Simulation summary

crystal  space group  case  method  remark  result
amorphous SiO2 with 4.1 OH per nm²  -  band of the Si-O stretch of OH bonded to Si (mixed with the motion of the slab's own bonds; 4 modes per cell) at the reacting site before the step O-H* + SiMe3(OMe) → O-SiMe2(OMe)* + CH4, 1.5 nm² cell  DFT (PBEsol)  such values missed their lab check in r2SCAN+rVV10; one small patch, and a learned potential made the glass  ω_harm (intensity-weighted mean) 960 cm-1
Mo(110) (clean)  -  band of the skeletal bend at CH bonded to two C and three Mo (the 2nd highest in wavenumber of 5 such; 2 modes per cell) at the reacting site after the step Pt(MeCp)Me3 → Pt(MeCp)Me2* + Me*, cell covering 1.1 square nanometres  DFT (PBEsol)  such values missed their lab check in r2SCAN+rVV10; other bonds also changed, which the equation doesn't show; the product may have lower forms  ω_harm (intensity-weighted mean) 551 cm-1
H-terminated Ge(111) (one H per surface Ge atom)  -  gain peak (mostly the rock of CH3 bonded to N; the lower in wavenumber of 2 such) in the infrared difference spectrum (after less before, reacting groups only, field normal to the surface, 20 cm-1 line width) of the step Ge-H* + Hf(NMe2)4 → Ge-Hf(NMe2)3* + HNMe2, cell covering 1.2 square nanometres  r²SCAN+rVV10  the product may have lower forms  harm. freq. 1147 cm-1
ZnTe  F-43m  Al–P defect pair (Al_Zn–P_Te), charge 0, C3v symmetry, local vibrational mode: the 4th highest of 6 found about its light atoms, shared by the defect's Al and P  r2SCAN meta-GGA  the defect has a further local mode, which wasn't calculated; further local modes may be missing  harm. freq. 242 cm-1
hydroxylated monoclinic HfO2(-111), with 2.3 terminal OH and 2.3 bridging OH per nm²  -  band of the bend of OH bonded to two Hf (the higher in wavenumber of 2 such; 2 modes per cell) at the reacting site before the step O-H* + MoOCl4 → O-MoOCl3* + HCl, 1.3 nm² cell  rev-vdW-DF2  such values missed their lab check in r2SCAN+rVV10; other bonds also changed, which the equation doesn't show  ω_harm (intensity-weighted mean) 1075 cm-1
a-InGaZnO4 terminated by OH at an areal density of 6.9 nm⁻²  -  band of the Ga-O stretch of OH bonded to Ga and W (mixed with the antisymmetric W-F stretch of F bonded to W; Ga-F stretch of F bonded to Ga and W; one mode per cell) at the reacting site before the step O-WF5* + H2O → O-WF4(OH)* + HF (earlier: WF6 binds at O-H and loses F as HF), cell covering 1.2 square nanometres  rev-vdW-DF2  such values missed their lab check in r2SCAN+rVV10; one small patch, and a learned potential made the glass  harm. freq. 557 cm-1
4H-SiC  -  As–N defect pair (As_Si–N_i), 4H polytype, charge +1, C1 symmetry, local vibrational mode: the 3rd highest of 4  HSE06 at r²SCAN's lattice  may lie within the host's longitudinal optical band  harm. freq. 1016 cm-1
Si(100)-(2×1), with one H on each dimer atom  -  band of the antisymmetric C-H stretch of CH2 bonded to C and N (3 modes per cell) at the reacting site after the step Si-H* + Hf(NEt2)4 → Si-Hf(NEt2)3* + HNEt2, 1.2 nm² cell  r²SCAN+rVV10  the product may have lower forms  ω_harm (intensity-weighted mean) 2960 cm-1; anharmonic frequency (Morse estimate) 2822 cm-1; harmonic wavenumber after deuteration (H → D) 2193 cm-1